Simulation summary

| Crystal | Space group | Case | Method | Result |
|---|---|---|---|---|
| LaRhAs | #194 | - | r2SCAN | E_f -1.27 eV/atom |
| NbAs (niobium arsenide) | #109 | (100) biaxial strain, ε = +2.4% | PBEsol | E_strain 14.28 meV per atom; average in-plane normal stress (+ tensile, − compressive) 5.666 GPa |
| Hf2MoCu | P4/mmm | - | r²SCAN+SOC | cell volume per atom 17.5 Å³ per atom |
| Cu3Sc3SiSe8 | #81 | ε_biax = -3.6% in the (001) plane, all other strains zero | HSE06 | frequency of the lowest Γ-point optical mode (negative values denote imaginary frequencies) 19.10 cm-1 |